Crystal; Symmetry; Functional; Index of refraction (GGA-PBEsol); Optical birefringence from the PBEsol functional
Ca4MnO5; I4/m; PBEsol, on the structure from r²SCAN+U, of the electrons alone, at long wavelengths; 2.089; 0.065